{"compound": "Ta6Si2O9N2", "space_group": "P-3m1, No. 164", "method": "PBEsol", "bulk modulus [GPa]": 254}
{"compound": "ZnLa2O4", "space_group": "Pnma, No. 62", "method": "r²SCAN", "bulk modulus [GPa]": 94}